{"compound": "GeSiO4", "space_group": "C2", "method": "DFT (r2SCAN)", "remark": "doubtful: it includes the strain energy of another functional's geometry", "formation energy [eV/atom]": -2.38}
{"compound": "Sr3ZrTi2O9", "space_group": "P4/mmm", "method": "DFT (r2SCAN)", "computed band gap [eV]": 2.24}